Computed values

Na4Li2Cu4SiTe7 (C2221), (100) surface
functional: r²SCAN
surface energy γ: 0.21 J/m2

Au3Ga4Al2 (Immm), (051) surface
functional: r²SCAN
surface energy γ: 0.91 J/m2

BaCl2 (P42/mnm), (210) surface
functional: r2SCAN+rVV10
remark: perhaps lowered by a distortion
surface energy γ: 0.23 J/m2

Li$_{3}$Be$_{2}$(PO$_{4}$)F$_{4}$ (P$\bar{4}$), (001) facet, another cut
functional: r²SCAN
remark: may be polar
surface energy γ: 3.27 J/m2